Simulation summary

| crystal | space group | method | result |
|---|---|---|---|
| TaAl2 | Fddd | r²SCAN | density 7.867 g/cm^3; average nearest-neighbor distance 2.716 Å; a 5.103 Å; b 8.471 Å; lattice parameter c 9.176 Å; d_min(Al–any atom) 2.716 Å |
| barium platinum palladium germanide Ba2PtPdGe4 | No. 38 | MACE-MPA-0 (machine-learned potential) | cell volume per atom 24.2 Å^3/atom |
| SiGe7P16 | No. 148 | r²SCAN | density 4.113 g/cm^3; average nearest-neighbor distance 2.245 Å; a 8.386 Å; lattice parameter c 20.52 Å; P-site bond distance averaged over the first neighbor shell 2.120 Å |
| V2Co intermetallic | No. 140 | SevenNet-0 (machine-learned potential) | K0 204 GPa |